First-principles data

Compound; Case; Theory; Shortest bond length from Sr to the ligand's carboxyl O [Å]; Longest bond length from Sr to the ligand's carboxyl O [Å]; Shortest bond length from Sr to water [Å]; Longest bond length from Sr to water [Å]
[Sr(C4H4O6)(H2O)7] in aqueous solution; "capped square antiprismatic, singlet, ligand bound by 2 carboxyl O, protonated at alcohol O ×2; ligand, in any protonation state: L-tartrate"; B3LYP-D4/C-PCM with no outer waters; 2.602; 2.651; 2.649; 2.759